DFT results

According to DD-r2SCAN, a H–N defect pair (H_i–N_i) in monoclinic HfO2 (M_tot = 1 μ_B at q = +1, M_tot = 0 μ_B at q = 0, metastable state at q = 0) (remark: one charge is never the lowest (negative U); such barriers missed their lab check, and real ones can be far lower) has a classical thermal barrier for electron capture from the 1D configuration-coordinate model, starting charge state +1 of 1.12 eV and a non-radiative electron-capture barrier by Marcus theory, starting from charge state +1 of 0.98 eV.

According to HISS, Ta at a substitutional site (TaSi) in diamond cubic Si (space group Fd-3m) (N↑ − N↓ equivalent to 1 μB at q = 0 and 2 μB at q = -1) (remark: such barriers missed their lab check, and real ones can be far lower) has a classical thermal barrier for electron capture from the 1D configuration-coordinate model, starting charge state 0 of 0.98 eV and a non-radiative electron-capture barrier by Marcus theory, starting from charge state 0 of 0.93 eV.

At the HSE06 level, K replacing Ga (KGa) in wurtzite GaN (N↑ − N↓ equivalent to 1 μB at q = +1 and 2 μB at q = 0) (remark: the spin is unsure; may be a broken-symmetry spin state; the carrier changes its orbital on the way; from an extrapolated curve; such barriers missed their lab check, and real ones can be far lower) shows a hole capture barrier E_b (classical, CCD, initial charge state q = 0) of 0.01 eV.

According to HSE06, Fe replacing Ga (FeGa) in indium gallium zinc oxide InGaZnO4 (space group P2/m) (cation-ordered structure, total magnetic moment 4 μB for q = +1 and 5 μB for q = 0) (remark: such barriers missed their lab check, and real ones can be far lower) has a classical thermal barrier for electron capture from the 1D configuration-coordinate model, starting charge state +1 of 0.27 eV, a non-radiative electron-capture barrier by Marcus theory, starting from charge state +1 of 0.44 eV, a hole capture barrier E_b (classical, CCD, initial charge state q = 0) of 0.02 eV and a Marcus barrier for hole capture in charge state 0 of 0.04 eV.

According to r²SCAN, a Zr vacancy (VZr) in ordered Hf0.5Zr0.5O2 (space group Pc) (N↑ − N↓ equivalent to 0 μB at q = 0 and 1 μB at q = -1) (remark: the same atoms are lower as another defect; a lower electronic state was found; one vibration describes it poorly; from an extrapolated curve; such barriers missed their lab check, and real ones can be far lower) has a classical thermal barrier for electron capture from the 1D configuration-coordinate model, starting charge state 0 of 0.00 eV.

According to HISS, Mo replacing Si (MoSi) in 4H-SiC (k configuration on the Si sublattice, M(q = +1) = 1 μ_B, M(q = 0) = 2 μ_B) (remark: from an extrapolated curve; such barriers missed their lab check, and real ones can be far lower) has a hole capture barrier E_b (classical, CCD, initial charge state q = 0) of 0.59 eV.

At the HISS level, Nb on Si's site in β-Si3N4 (space group P63/m) (net spin 0 μB at charge -3 and 1 μB at charge -4, in a metastable form at charge -3) (remark: one charge is never the lowest (negative U); an unsure charge correction; such barriers missed their lab check, and real ones can be far lower) shows a classical thermal barrier for electron capture from the 1D configuration-coordinate model, starting charge state -3 of 0.05 eV and a non-radiative electron-capture barrier by Marcus theory, starting from charge state -3 of 0.05 eV.

According to DD-r2SCAN, a S–vacancy defect pair (SO–VO) in α-quartz SiO2 (M_tot = 1 μ_B at q = -1, M_tot = 0 μ_B at q = -2, metastable state at q = -2) (remark: the same atoms are lower as another defect; such barriers missed their lab check, and real ones can be far lower) has a classical thermal barrier for electron capture from the 1D configuration-coordinate model, starting charge state -1 of 0.32 eV and a non-radiative electron-capture barrier by Marcus theory, starting from charge state -1 of 0.23 eV.

According to HSE06, an O–Zn defect pair (OP–ZnGa) in zinc-blende GaP (N↑ − N↓ equivalent to 1 μB at q = -1 and 0 μB at q = -2) (remark: one charge is never the lowest (negative U); the pair isn't bound at some charges; one vibration describes it poorly; from an extrapolated curve; such barriers missed their lab check, and real ones can be far lower) has a hole capture barrier E_b (classical, CCD, initial charge state q = -2) of 0.44 eV.

At the DD-r2SCAN level, interstitial O in alpha-Al2O3 (space group R-3c) (net spin 0 μB at charge 0 and 1 μB at charge -1) (remark: a lower electronic state was found; one charge is never the lowest (negative U); such barriers missed their lab check, and real ones can be far lower) shows a hole capture barrier E_b (classical, CCD, initial charge state q = -1) of 0.92 eV.

At the HSE06 level, Ag on Ti's site in rutile TiO2 (space group P42/mnm) (net spin 1 μB at charge 0 and 0 μB at charge -1, in a metastable form at charge 0) (remark: the spin is unsure; depends on the cell's size; the host also self-traps holes; such barriers missed their lab check, and real ones can be far lower) shows a hole capture barrier E_b (classical, CCD, initial charge state q = -1) of 0.00 eV and a Marcus barrier for hole capture in charge state -1 of 0.00 eV.

At the DD-r2SCAN level, N replacing O (NO) in zincite (ZnO) (N↑ − N↓ equivalent to 2 μB at q = +1 and 1 μB at q = 0) (remark: one charge is never the lowest (negative U); from an extrapolated curve; such barriers missed their lab check, and real ones can be far lower) shows a classical thermal barrier for electron capture from the 1D configuration-coordinate model, starting charge state +1 of 0.40 eV and a hole capture barrier E_b (classical, CCD, initial charge state q = 0) of 0.01 eV.

At the r²SCAN level, interstitial C (C_i) in monoclinic Ga2O3 (M_tot = 1 μ_B at q = +1, M_tot = 0 μ_B at q = 0, metastable state at q = +1) (remark: one charge is never the lowest (negative U); such barriers missed their lab check, and real ones can be far lower) shows a classical thermal barrier for electron capture from the 1D configuration-coordinate model, starting charge state +1 of 0.01 eV and a non-radiative electron-capture barrier by Marcus theory, starting from charge state +1 of 0.01 eV.

According to r²SCAN, interstitial Mn in zinc-blende SiGe (space group F-43m) (an ordered alloy, net spin 4 μB at charge +1 and 3 μB at charge 0) (remark: the spin is unsure; the carrier changes its orbital on the way; from an extrapolated curve; such barriers missed their lab check, and real ones can be far lower) has a classical thermal barrier for electron capture from the 1D configuration-coordinate model, starting charge state +1 of 0.11 eV and a hole capture barrier E_b (classical, CCD, initial charge state q = 0) of 0.79 eV.

At the HSE06 level, S replacing O (SO) in monoclinic ZrO2 (space group P21/c) (3-coordinate O site, mean O–Zr bond length 2.09 Å, spin-only moments 0 μB (charge +4) and 1 μB (charge +3)) (remark: it has rearranged away from the named sites; one charge is never the lowest (negative U); one vibration describes it poorly; the host also self-traps holes; such barriers missed their lab check, and real ones can be far lower) shows a hole capture barrier E_b (classical, CCD, initial charge state q = +3) of 0.04 eV and a Marcus barrier for hole capture in charge state +3 of 0.00 eV.

According to HSE06, P replacing Si (PSi) in hafnon (HfSiO4) (N↑ − N↓ equivalent to 0 μB at q = +1 and 1 μB at q = 0) (remark: one charge is never the lowest (negative U); the carrier changes its orbital on the way; such barriers missed their lab check, and real ones can be far lower) has a hole capture barrier E_b (classical, CCD, initial charge state q = 0) of 1.86 eV.

At the HSE06 level, Li on In's site in zinc-blende InP (space group F-43m) (net spin 0 μB at charge 0 and 1 μB at charge -1) (remark: the carrier changes its orbital on the way; one vibration describes it poorly; such barriers missed their lab check, and real ones can be far lower) shows a classical thermal barrier for electron capture from the 1D configuration-coordinate model, starting charge state 0 of 0.34 eV.

According to r²SCAN, Fe on Ge's site in diamond-cubic Ge (space group Fd-3m) (net spin 5 μB at charge -1 and 4 μB at charge -2) (remark: one charge would lose its carrier to a band; such barriers missed their lab check, and real ones can be far lower) has a classical thermal barrier for electron capture from the 1D configuration-coordinate model, starting charge state -1 of 0.05 eV, a non-radiative electron-capture barrier by Marcus theory, starting from charge state -1 of 0.05 eV, a hole capture barrier E_b (classical, CCD, initial charge state q = -2) of 1.12 eV and a Marcus barrier for hole capture in charge state -2 of 0.99 eV.